First-principles data

Task: estimate the optB88-vdW//rev-vdW-DF2 result for fluorite-type CoSi2 in Fm-3m (remark: not checked against measurements).
Answer: harmonic formation free energy at 200 °C -0.357 eV/atom, harmonic formation free energy at 300 °C -0.356 eV/atom and harmonic formation free energy at 400 °C -0.355 eV/atom

Task: estimate the r²SCAN+rVV10//rev-vdW-DF2 result for Cr23C6-type Ni<sub>23</sub>B<sub>6</sub> (remark: not checked against measurements).
Answer: harmonic formation free energy at 200 °C -0.185 eV/atom, harmonic formation free energy at 300 °C -0.187 eV/atom and harmonic formation free energy at 400 °C -0.189 eV/atom

Task: estimate the optB88-vdW//rev-vdW-DF2 result for fluorite-type nickel disilicide (remark: not checked against measurements).
Answer: harmonic formation free energy at 200 °C -0.249 eV/atom, harmonic formation free energy at 300 °C -0.250 eV/atom and harmonic formation free energy at 400 °C -0.251 eV/atom

Q: What does rev-vdW-DF2 give for Ru5 Si3 in Pbam, No. 55 (remark: not checked against measurements)?
A: The harmonic formation free energy at 200 °C is -0.415 eV/atom, the harmonic formation free energy at 300 °C is -0.418 eV/atom and the harmonic formation free energy at 400 °C is -0.421 eV/atom.

Q: What does optB88-vdW//rev-vdW-DF2 give for WC-type ruthenium carbide (remark: not checked against measurements; has imaginary modes)?
A: The harmonic formation free energy at 200 °C is 0.559 eV/atom, the harmonic formation free energy at 300 °C is 0.552 eV/atom and the harmonic formation free energy at 400 °C is 0.545 eV/atom.

Q: What does optB88-vdW//rev-vdW-DF2 give for P2 Pt5 in C2/c, No. 15 (remark: not checked against measurements)?
A: The ΔG<sub>f</sub>(200 °C) in the harmonic approximation, relative to solid Pt and black P is -0.357 eV/atom, the ΔG<sub>f</sub>(300 °C) in the harmonic approximation, relative to solid Pt and black P is -0.356 eV/atom and the ΔG<sub>f</sub>(400 °C) in the harmonic approximation, relative to solid Pt and black P is -0.355 eV/atom.

Task: estimate the r²SCAN+rVV10//rev-vdW-DF2 result for zirconium tetrachloride in P2/c, No. 13 (remark: not checked against measurements; has imaginary modes).
Answer: G<sub>f</sub> at 200 °C vs. solid Zr and Cl<sub>2</sub> gas at 1 bar (harmonic) -1.853 eV/atom, G<sub>f</sub> at 300 °C vs. solid Zr and Cl<sub>2</sub> gas at 1 bar (harmonic) -1.794 eV/atom and G<sub>f</sub> at 400 °C vs. solid Zr and Cl<sub>2</sub> gas at 1 bar (harmonic) -1.735 eV/atom

Task: estimate the rev-vdW-DF2 result for Br4 Mo1 O1 in P-1, No. 2 (remark: not checked against measurements; has imaginary modes).
Answer: Gibbs free energy of formation at 200 °C in the harmonic approximation, from solid Mo, O<sub>2</sub> gas at 1 bar and Br<sub>2</sub> gas at 1 bar -0.693 eV/atom, Gibbs free energy of formation at 300 °C in the harmonic approximation, from solid Mo, O<sub>2</sub> gas at 1 bar and Br<sub>2</sub> gas at 1 bar -0.630 eV/atom and Gibbs free energy of formation at 400 °C in the harmonic approximation, from solid Mo, O<sub>2</sub> gas at 1 bar and Br<sub>2</sub> gas at 1 bar -0.568 eV/atom

Q: What does rev-vdW-DF2 give for niobium tetraiodide in Cmc2<sub>1</sub>, No. 36 (remark: not checked against measurements)?
A: The G<sub>f</sub> at 200 °C vs. solid Nb and I2 gas at 1 bar (harmonic) is -0.468 eV/atom, the G<sub>f</sub> at 300 °C vs. solid Nb and I2 gas at 1 bar (harmonic) is -0.404 eV/atom and the G<sub>f</sub> at 400 °C vs. solid Nb and I2 gas at 1 bar (harmonic) is -0.342 eV/atom.

Task: estimate the optB88-vdW//rev-vdW-DF2 result for niobium pentachloride in C2/m, No. 12 (remark: not checked against measurements; has imaginary modes).
Answer: G<sub>f</sub> at 200 °C vs. solid Nb and Cl<sub>2</sub> gas at 1 bar (harmonic) -1.202 eV/atom, G<sub>f</sub> at 300 °C vs. solid Nb and Cl<sub>2</sub> gas at 1 bar (harmonic) -1.140 eV/atom and G<sub>f</sub> at 400 °C vs. solid Nb and Cl<sub>2</sub> gas at 1 bar (harmonic) -1.078 eV/atom

Q: What does rev-vdW-DF2 give for C3 Sc4 in I-43d, No. 220 (remark: not checked against measurements)?
A: The harmonic formation free energy at 200 °C is -0.617 eV/atom, the harmonic formation free energy at 300 °C is -0.616 eV/atom and the harmonic formation free energy at 400 °C is -0.615 eV/atom.

Task: estimate the r²SCAN+rVV10//rev-vdW-DF2 result for Al2 Hf3 in P4<sub>2</sub>/mnm, No. 136 (remark: not checked against measurements).
Answer: harmonic formation free energy at 200 °C -0.368 eV/atom, harmonic formation free energy at 300 °C -0.366 eV/atom and harmonic formation free energy at 400 °C -0.364 eV/atom

Task: estimate the optB88-vdW//rev-vdW-DF2 result for marcasite-type ruthenium diphosphide in Pnnm, No. 58 (remark: not checked against measurements).
Answer: ΔG<sub>f</sub>(200 °C) in the harmonic approximation, relative to solid Ru and black P -0.568 eV/atom, ΔG<sub>f</sub>(300 °C) in the harmonic approximation, relative to solid Ru and black P -0.563 eV/atom and ΔG<sub>f</sub>(400 °C) in the harmonic approximation, relative to solid Ru and black P -0.557 eV/atom

Task: estimate the r²SCAN+rVV10//rev-vdW-DF2 result for vanadium tetrachloride in P2<sub>1</sub>/c, No. 14 (remark: not checked against measurements; open d shells are described poorly without a U).
Answer: G<sub>f</sub> at 200 °C vs. solid V and Cl<sub>2</sub> gas at 1 bar (harmonic) -1.174 eV/atom, G<sub>f</sub> at 300 °C vs. solid V and Cl<sub>2</sub> gas at 1 bar (harmonic) -1.121 eV/atom and G<sub>f</sub> at 400 °C vs. solid V and Cl<sub>2</sub> gas at 1 bar (harmonic) -1.067 eV/atom

Q: What does optB88-vdW//rev-vdW-DF2 give for C14 TiZn<sub>2</sub> (remark: not checked against measurements)?
A: The harmonic formation free energy at 200 °C is -0.158 eV/atom, the harmonic formation free energy at 300 °C is -0.152 eV/atom and the harmonic formation free energy at 400 °C is -0.146 eV/atom.

Q: What does optB88-vdW//rev-vdW-DF2 give for palladium trifluoride in R-3c, No. 167 (remark: not checked against measurements; counts from a falsely ferromagnetic state of an element; open d shells are described poorly without a U)?
A: The G<sub>f</sub> at 200 °C vs. solid Pd and F<sub>2</sub> gas at 1 bar (harmonic) is -1.090 eV/atom, the G<sub>f</sub> at 300 °C vs. solid Pd and F<sub>2</sub> gas at 1 bar (harmonic) is -1.032 eV/atom and the G<sub>f</sub> at 400 °C vs. solid Pd and F<sub>2</sub> gas at 1 bar (harmonic) is -0.974 eV/atom.